{"formula": "4H-SiC(000-1) passivated with hydrogen except at the sites involved", "case": "reaction SiH3* + H* → SiH2* + H2(g) (elimination from an adsorbed fragment; the group's H leaves with the other site's H) at two neighbouring top atoms (C-SiH3 and C-H), computational cell spanning 0.98 nm^2", "xc": "HSE06-D3(BJ)//r²SCAN+rVV10 with a ωB97M-V cluster correction", "remark": "not checked against measurements", "E(separated products) − E(initial state) [eV]": 2.05, "reaction energy (to the adsorbed products, before desorption) [eV]": 1.98, "energy cost of releasing the product molecule from the surface into the gas phase [eV]": 0.07}